Calculated properties

GeBi₂Te₄ [R3̄m] (+1% (101̄0) biaxial strain) was studied in DSH, where its calculated min. direct gap equals 0.965 eV. In experiments on unstrained GeBi2Te4 (R-3m), the band gap is 0.18 eV.
K₄TlInCl₆ [C2/m] (+1% (010) biaxial strain) was studied in CAM-B3LYP, where its calculated min. direct gap equals 7.130 eV.
Within LDA, MgCo2O4 [Fd-3m] is found to have a calculated min. direct gap of 0.683 eV.
HfPd₂Se₆ [C2/m] was studied in r2SCAN+rVV10 (remark: doubtful: the gap is so narrow that the bands may be crossed or inverted), where its calculated min. direct gap equals 0.669 eV.
Within GLLB-SC, 2H-CuAlO₂ (+4.5% shear, axes [11̄00] and [0001]) is found to have a calculated min. direct gap of 4.202 eV.
NaCd₂InSe₄ [I4̄2m] was studied in GW (G0W0 from PBE), where its calculated min. direct gap equals 1.905 eV.
CaBAsO₅ [P3₁21] (with the lattice vectors of CaBPO₅) was studied in HSE06, where its calculated min. direct gap equals 5.349 eV.
Within HSE12, La₄HF₃Cl₈ [Imm2] (under an applied pressure of 0.5 GPa) is found to have a calculated min. direct gap of 5.939 eV.
CdZn₅S₅Se [P3m1] was studied in M06-HF, where its calculated min. direct gap equals 7.599 eV.
PtS₂ [P6₃mc] (with the lattice vectors of PbS₂) was studied in HSE06, where its calculated min. direct gap equals 1.530 eV and its mh* (harmonic average over directions) equals 0.984 m0.
Within HSE06, ordered KGeBr₂I₀.₅Cl₀.₅ [Pm] is found to have a calculated min. direct gap of 3.243 eV.
Within DD-r2SCANH, ordered Al₀.₆₂₅Ga₀.₃₇₅N [C222] (under uniaxial strain of -1.5% in the [100] direction) is found to have a calculated min. direct gap of 4.243 eV.
Within HSE06, Ag₂SiSSe₂ [Cmc2₁] is found to have a calculated min. direct gap of 2.286 eV.
Within vdW-DF3-opt2, Pb3O4 [P21/c] (on the lattice of Sn3O4) is found to have a calculated min. direct gap of 1.931 eV.
Within r2SCAN+D3(BJ)-ATM, C₆H₁₄N₂ [P2₁/c] (+2.25% (001) biaxial strain) is found to have a calculated min. direct gap of 4.932 eV.
Li₂MgSiS₄ [I4̄] (under biaxial strain of +2% in the (001) plane, other dimensions fixed) was studied in GLLB-SC, where its calculated min. direct gap equals 6.342 eV.
Within LDA, AsH₄Br [P4/nmm] is found to have a calculated min. direct gap of 3.724 eV.
BeAg2HfS4 [I-42m] was studied in r2SCAN0, where its calculated min. direct gap equals 3.985 eV.
BaAgTeF [P4/nmm] (with the lattice vectors of EuAgTeF) was studied in r2SCAN, where its calculated min. direct gap equals 2.255 eV.
Within evGW@r2SCAN, W3MoO12 [I4mm] (at 6 GPa) is found to have a calculated min. direct gap of 1.487 eV.
alpha-tetrathiafulvalene (C6H4S4) [P21/c] was studied in GW (G0W0 from r2SCAN), where its calculated min. direct gap equals 3.137 eV.
ZnGeP₂ [Aem2] was studied in HSE06, where its calculated min. direct gap equals 1.030 eV. In experiments on ZnGeP2 (chalcopyrite, I-42d), the smallest direct gap is 2.37 eV (298 K).
Mg₃BN₃ [P4/mmm] (+1.5% (100) biaxial strain) was studied in LDA, where its calculated min. direct gap equals 0.452 eV.
C2H18CdN2O12S2 [P-1] (at 0.5 GPa) was studied in B3LYP+SOC, where its calculated min. direct gap equals 6.874 eV.